Calculated properties

rhombohedral BiY<sub>2</sub>Te in R-3m, I<sub>Te</sub> center, 1 in 7 by SevenNet-0 (machine-learned potential) => substitutional energy 0.77 eV
BeTlCl3 in C2/m, (001) surface, 10.5 Å film by r2SCAN+SOC => E<sub>vac</sub> − E<sub>VBM</sub> 7.32 eV
Sc3RuPt2 in P-3m1 by PET-OMAD-S (machine-learned potential) => frequency of the lowest Γ-point optical mode (negative values denote imaginary frequencies) 86.00 cm-1
2H-AlCuO<sub>2</sub>, Ti<sub>Al</sub> center, 1 in 18 by HISS => calculated E<sub>LUMO</sub> − E<sub>HOMO</sub> 3.790 eV, cell spin magnetic moment 1 Bohr magnetons, largest local spin magnetic moment μ<sub>spin</sub> 0.771 Bohr magnetons
orthorhombic BeSiP<sub>2</sub> in Pmn2<sub>1</sub> by SOGGA11 => arithmetic mean of the Voigt and Reuss shear moduli 60.02 GPa, Hill Young's modulus E<sub>H</sub> 149.4 GPa, VRH Poisson's ratio 0.244, aggregate compressional wave velocity V<sub>P</sub> 8.445 km/s, speed of sound (shear waves, polycrystal) 4.912 km/s, Debye temperature Θ<sub>D</sub> from the average sound velocity 637.0 K
CoGe<sub>2</sub>, (100) thin film, about 7 Å thick, with Ir for the outermost Co by r2SCAN => N(E) within ~0.2 eV of E<sub>F</sub> 0.469 states/eV per atom
hexagonal AlCo<sub>3</sub>Zr<sub>2</sub> in P6<sub>3</sub>/mmc by EAM (force field) => B<sub>0</sub> 137 GPa
tetragonal ZrScSi in P4/nmm, neutral Zr<sub>Sc</sub> center, 24-atom cell, from the pure elements by MACE-MPA-0 (machine-learned potential) => defect formation energy -0.13 eV
tetragonal RuCeAsO in P4/nmm by PBEsol => net magnetic moment μ 0.16 μ_B/atom
orthorhombic NiSi in Pmmn, In<sub>Si</sub> center, 1 in 16 by HSE03 => N(E) within ~0.4 eV of E<sub>F</sub> 0.209 states/eV per atom
(010)-oriented orthorhombic Co<sub>2</sub>Sc<sub>7</sub>S<sub>2</sub> surface in Imm2, 13.5 Å film by HSE12s => calculated VBM–CBM gap 0.00 eV
monoclinic WCrN<sub>2</sub> in Cm, Al<sub>Cr</sub> center, 1 in 8 by PBEsol => a 4.923 angstrom, b 2.870 angstrom, cell length c 5.502 angstrom, average distance from the dopant site to its 6 nearest neighbors 2.041 angstrom, relative variation of the volume per atom -0.085 %
orthorhombic MgSbAs in Cmc2<sub>1</sub> by r2SCAN => formation energy from the elements -0.27 eV per atom
BeCdSe2 in Pna21, Bi substituting for Se (site 1 of 2), 1 in 16 by PBEsol => cell spin magnetic moment 1 Bohr magnetons, largest local spin magnetic moment μ<sub>spin</sub> 0.171 Bohr magnetons
Ta2TiC3 in Pmmm, N substituting for C (site 2 of 4), 16.7% N by MS-PBEl => N(E) within ~0.4 eV of E<sub>F</sub> 0.320 states/eV per atom
tetragonal Sn<sub>8</sub>NiCoPd<sub>2</sub> in I4/mmm by mBEEF (remark: doubtful: it includes the strain energy of another functional's geometry) => energy of mixing ΔE<sub>mix</sub> (reference states: PdNiSn<sub>4</sub> and PdCoSn<sub>4</sub>, both in space group P4/mmm) 3.149 meV/atom